Simulation summary

[r2SCAN] Ba2GeBi2 (C2/m): average distance from Ge to its 3 nearest neighbors = 2.848 Å
[r2SCAN+rVV10] Sn3GeSe4 (Cmc21): average distance from Ge to its 3 nearest neighbors = 2.567 Å
[PBEsol] ordered LaZnSi0.5Ge0.5 (C2221): average distance from Ge to its 3 nearest neighbors = 2.460 Å